Calculated properties

compound & system & theory & r_W–Cl (bond cleaved in the reaction) [Å] & tungsten-chlorine bond order from Mayer analysis for the bond that the reaction breaks & r_H–N (bond cleaved in the reaction) [Å] & hydrogen-nitrogen bond order from Mayer analysis for the bond that the reaction breaks & W-N bond distance (bond that forms during the reaction) [Å] & Mayer bond index of the W-N bond that the reaction creates \\
\hline
reactant complex of the gas-phase protolysis WOCl$_{4}$ + HN(CH$_{3}$)$_{2}$ → WO(N(CH$_{3}$)$_{2}$)Cl$_{3}$ + HCl & singlet & ωB97X-D3(BJ) & 2.32 & 1.04 & 1.02 & 0.94 & 2.47 & 0.30 \\